DFT results

crystal, method, remark, 0 K thermochemical limit for the reaction [eV]
gas-phase dissociative ionization e⁻ + ZrF(NMe2)2 → Zr(NMe2)2 + F⁺ + 2 e⁻, B2GP-PLYP-D3(BJ)//ωB97X-D3(BJ), not checked against measurements; a ground state's spin is unsure, 24.35
gas-phase dissociative electron attachment e⁻ + Sn(OtBu) → Sn + OtBu⁻, ωB97M-V//ωB97X-D3(BJ), not checked against measurements; an atom's spin-orbit lowering may be too small, 1.43